Task: estimate the SevenNet-0 (machine-learned potential) result for IrCo2Pt (I-4m2) (under biaxial strain of +1% in the (100) plane, other dimensions fixed).
Answer: energy relative to the unstrained cell 4.004 meV/atom and mean in-plane stress, positive in tension 4.754 GPa

Task: estimate the PET-OMat-S (machine-learned potential) result for TaMo2N3 (P-6m2) (+2% uniaxial strain along [0001], other dimensions held).
Answer: energy relative to the unstrained cell 9.562 meV/atom and uniaxial stress, positive in tension 14.44 GPa

Task: estimate the PET-OMAD-S (machine-learned potential) result for an isolated sheet of Ta2PdS6 (isotropic in-plane strain of +0.5%).
Answer: energy relative to the unstrained cell 0.556 meV/atom and mean in-plane stress, positive in tension 0.546 N/m

Q: What does MACE-MPA-0 (machine-learned potential) give for Pt2HgTe3 (P-3m1) (under biaxial strain of -3% in the (0001) plane)?
A: The energy relative to the unstrained cell is 13.62 meV/atom and the mean in-plane stress, positive in tension is -2.627 GPa.

Task: estimate the PET-OMat-S (machine-learned potential) result for CoNi2Si6 (P-3m1) (+0.5% biaxial strain in the (0001) plane).
Answer: energy relative to the unstrained cell 0.491 meV/atom and mean in-plane stress, positive in tension 1.186 GPa

Q: What does revPBE+D3 give for Zn2SSe (P-4m2) (+0.8% biaxial strain in the (110) plane)?
A: The energy relative to the unstrained cell is 0.650 meV/atom and the mean in-plane stress, positive in tension is 0.590 GPa.

Task: estimate the PET-OMAD-S (machine-learned potential) result for HfTiN2 (P4/mmm) (+2.4% shear strain between [100] and [001]).
Answer: energy relative to the unstrained cell 2.279 meV/atom and shear stress 2.851 GPa

Task: estimate the r²SCAN result for ordered In0.6Ga0.4As (R3m) (under biaxial strain of -0.8% in the (11-20) plane).
Answer: energy relative to the unstrained cell 1.407 meV/atom and mean in-plane stress, positive in tension -1.038 GPa